Simulation summary

interstitial H in amorphous In2O3 (in cells of 150 atoms), mean over sites by HSE06 (remark: a learned potential made the glass; not checked against measurements; the RPA puts such levels lower in energy) => position of the (+1/-1) defect level below the bottom of the conduction band (hydride centres only in the -1 state) -1.56 eV
O interstitial in amorphous In-Ga-Zn-O (In:Ga:Zn = 1:3:2), site hosting a peroxide anion at net defect charge 0, cation–O distances 1.88 Å (Ga) and 2.05 Å (Zn) for one atom, 2.13 Å (Zn) and 2.21 Å (In) for the other by HISS (remark: a learned potential made the glass; not checked against measurements, and a related check on crystals missed; a single hole may be bound too weakly; one site in one model; includes a lasting rearrangement of the glass) => acceptor level (0/−1) below Ec 1.11 eV, double acceptor level (−1/−2) below Ec 2.07 eV, acceptor level (0/−1) above Ev 2.66 eV, double acceptor level (−1/−2) above Ev 1.70 eV
O-site N in amorphous Ga-Zn mixed oxide ([Ga]:[Zn] = 2:1), mean over 6 sites, the replaced O being surrounded by 3 Ga by HSE06 (remark: a learned potential made the glass; not checked against measurements, and a related check on crystals missed; the RPA puts such levels lower in energy) => transition level (+1/−1) below Ec 1.53 eV
one H atom captured in an O vacancy in a-InWZnO_x (In:W:Zn = 3:1:2), avg. over sites by HSE06 (relaxed in HSE06) (remark: a learned potential made the glass; not checked against measurements; the RPA puts such levels lower in energy; single trapped electrons weren't searched, and may be lower in hybrids; at some sites another trap is over 1 eV lower) => transition level (+1/−1) below Ec -0.12 eV, thermodynamic transition level ε(+1/-1) measured downwards from the CBM, after any downhill hop in each charge state -0.32 eV
N on O's site in amorphous Ga-Zn oxide (Ga:Zn = 5:1), mean over sites by HSE06 (remark: a learned potential made the glass; not checked against measurements, and a related check on crystals missed; a single hole may be bound too weakly) => donor level (+1/0) below Ec 1.57 eV, acceptor level (0/−1) below Ec 1.55 eV, donor level (+1/0) above Ev 1.85 eV, acceptor level (0/−1) above Ev 1.88 eV
Cl_O in low-density a-InGaZnO4 (5.53 g/cm³), host O site with Ga/Zn/In/In neighbours originally at 1.86/1.94/2.32/2.40 Å by HISS (remark: a learned potential made the glass; not checked against measurements; one site in one model; one of its charges may have a lower form; the ion has left its site, so it's more like an interstitial near a neutral vacancy; includes a lasting rearrangement of the glass; a lower form of another sort isn't counted) => transition level (+1/−1) below Ec 0.00 eV
Cl_O in amorphous In-Ga-Zn-O (In:Ga:Zn = 1:1:2), O site coordinated by two In (2.04, 2.17 Å) and two Zn (2.07, 2.10 Å) in the pristine host by HISS (remark: a learned potential made the glass; not checked against measurements; one site in one model; one of its charges may have a lower form; includes a lasting rearrangement of the glass) => transition level (+1/−1) below Ec -0.26 eV
O-vacancy defect in a-In-Sn-Zn-O of metal composition In:Sn:Zn = 4:1:1 (atomic), avg. over sites by HSE06 (remark: a learned potential made the glass; not checked against measurements; the RPA puts such levels lower in energy; some of its traps are shallow in r2SCAN, and may ionise in a larger cell; leaves out sites that trap nothing; at some sites another trap is over 1 eV lower) => transition level (+2/0) below Ec -0.67 eV, thermodynamic transition level ε(+2/0) measured downwards from the CBM, after any downhill hop in each charge state -0.84 eV, (+2/0) level depth below EC, both charge states fixed at one site -0.30 eV
H interstitial in an amorphous In-Si mixed oxide (In:Si = 5:1 by moles of metal), realization no. 4 of the 155-atom cell by DD-PBE0 (remark: a learned potential made the glass; not checked against measurements) => position of the (+1/-1) defect level below the bottom of the conduction band (energetically most favourable site for each charge, hydride centres only at -1) -0.65 eV, depth of the thermodynamic transition level ε(+1/-1) below the CBM, using the most stable site for each charge -0.27 eV
O-vacancy defect in a-Ga-Sn-Zn-O of metal composition Ga:Sn:Zn = 1:2:4 (atomic), avg. over sites by r2SCAN (remark: a learned potential made the glass; not checked against measurements; the RPA puts such levels lower in energy; some of its traps are shallow in r2SCAN, and may ionise in a larger cell) => transition level (+2/0) below Ec -0.23 eV, thermodynamic transition level ε(+2/0) measured downwards from the CBM, after any downhill hop in each charge state -0.24 eV, (+2/0) level depth below EC, both charge states fixed at one site -0.02 eV
H interstitial in an amorphous In-Si mixed oxide (In:Si = 14:1 by moles of metal), realization no. 2 of the 152-atom cell by DD-PBE0 (remark: a learned potential made the glass; not checked against measurements) => position of the (+1/-1) defect level below the bottom of the conduction band (energetically most favourable site for each charge, hydride centres only at -1) -1.02 eV, depth of the thermodynamic transition level ε(+1/-1) below the CBM, using the most stable site for each charge -0.52 eV
γ-InSe (space group R3m), interstitial Cl by HSE06 (remark: a lower state may be missing; a charge may not be stable; this method missed its lab check) => transition level (+1/−1) below Ec 0.05 eV
H interstitial in amorphous In-Sn-Zn-O (In:Sn:Zn = 3:1:2), realization no. 6 of the 145-atom cell by DD-PBE0 (remark: a learned potential made the glass; not checked against measurements) => position of the (+1/-1) defect level below the bottom of the conduction band (energetically most favourable site for each charge, hydride centres only at -1) -0.85 eV, depth of the thermodynamic transition level ε(+1/-1) below the CBM, using the most stable site for each charge -0.59 eV
interstitial O in amorphous Ga-Zn oxide (Ga:Zn = 1:2), at a site where it rests at charge 0 as a peroxide ion, with O bonded to Ga at 1.94 Å, Ga at 1.94 Å, and O bonded to Zn at 2.05 Å, Zn at 2.06 Å by HISS (remark: a learned potential made the glass; not checked against measurements, and a related check on crystals missed; a single hole may be bound too weakly; one site in one model; a lower form exists; includes a lasting rearrangement of the glass) => double acceptor level (−1/−2) below Ec 2.20 eV, double acceptor level (−1/−2) above Ev 1.50 eV
V_O in a-In-W-O (In:W = 14:1), 7-site average, local environment of the O site: 4 In by HSE06 (remark: a learned potential made the glass; not checked against measurements; the RPA puts such levels lower in energy; single trapped electrons weren't searched, and may be lower in hybrids; some of its traps are shallow in r2SCAN, and may ionise in a larger cell; leaves out sites that trap nothing; at some sites another trap is over 1 eV lower) => (+2/0) level depth below EC, both charge states fixed at one site -0.23 eV
F_O in amorphous In-Ga-Zn-O (In:Ga:Zn = 3:1:1), at an O site with original In–O bond lengths of 2.06, 2.06 and 2.17 Å by DD-PBE0 (remark: a learned potential made the glass; not checked against measurements; one site in one model; one of its charges may have a lower form; it settled at another place or with other bonds; includes a lasting rearrangement of the glass) => transition level (+1/−1) below Ec -0.25 eV
interstitial H in amorphous In-Al-Zn oxide (In:Al:Zn = 3:1:2), 154-atom sample no. 2 by HISS (remark: a learned potential made the glass; not checked against measurements) => position of the (+1/-1) defect level below the bottom of the conduction band (energetically most favourable site for each charge, hydride centres only at -1) -0.58 eV, depth of the thermodynamic transition level ε(+1/-1) below the CBM, using the most stable site for each charge -0.29 eV
H at an O vacancy site in amorphous Sn Zn oxide with Sn and Zn in the atomic ratio 2:1, avg. over sites by r2SCAN (remark: a learned potential made the glass; not checked against measurements; the RPA puts such levels lower in energy; some of its traps are shallow in r2SCAN, and may ionise in a larger cell; at some sites another trap is over 1 eV lower) => transition level (+1/−1) below Ec -0.96 eV, thermodynamic transition level ε(+1/-1) measured downwards from the CBM, after any downhill hop in each charge state -1.17 eV